Hf1 N4 Nb1 V1 Zr1 (P1) by r2SCAN+rVV10 (remark: doubtful: it includes the strain energy of another functional's geometry) -> excess enthalpy over a mechanical mixture of Cm Hf2NbVN4 and Cm Zr2NbVN4 0.025 meV per atom